First-principles data

* oP10-iron tetraboride, +3% biaxial strain in the (010) plane, other dimensions held: PET-OMAD-S (machine-learned potential) E(ε) − E(0) 20.45 meV per atom, mean biaxial stress (tension positive) 14.55 GPa
* Si$_2$GeO$_6$ in C2, +1.6% biaxial strain in the (010) plane, other dimensions held: GGA-PBE average nearest-neighbor distance ⟨d$_{NN}$⟩ 1.646 Å, minimum first-shell distance around O 1.628 Å, distance from O to its farthest first-shell neighbor 1.758 Å
* D022 niobium trialuminide, +3.6% uniaxial strain along [001]: GGA-PBEsol average volume per atom 16.1 Å³/atom
* ordered In$_{0.5}$Ga$_{0.5}$P in P3m1, -2.25% biaxial strain in the (10-10) plane, other dimensions held: HSE06@PBE theoretical energy band gap 1.45 eV; vs lab value: In0.5Ga0.5P (phase not stated): band gap = 1.83 eV (p-type layer in tandem cell)
* BaH$_2$ (barium hydride) in Fm$\bar{3}$m: GW (G0W0@LDA) theoretical energy band gap 2.86 eV
* Mg2PtPb in P63/mmc: TPSS theoretical energy band gap 0.00 eV
* HgPbSeTe in R3m: PBE+D3(BJ) formation energy per atom -0.15 eV per atom
* InGaSbAs3 in P3m1: r2SCAN+D3(BJ) theoretical energy band gap 0.00 eV
* Fe2SbCl, sheet: GGA-PBE (remark: doubtful) work function Φ 4.95 eV
* AuNi$_2$Sn in Fm$\bar{3}$m, on the lattice of PdNi2Sn: LDA (VWN) electronic density of states near the Fermi level (within about 0.2 eV) 0.479 states/eV per atom, mean magnitude of the group velocity on the Fermi surface 7.172 10⁵ m/s, maximum atom-resolved spin moment 0.000 μB
* AlB$_3$N$_4$ in Imm2, at 6 GPa: MACE-MPA-0+D3(BJ) (machine-learned potential) average volume per atom 8.7 Å³/atom
* TaAsO in P2$_1$/c: MACE-MPA-0 (machine-learned potential) average volume per atom 15.8 Å³/atom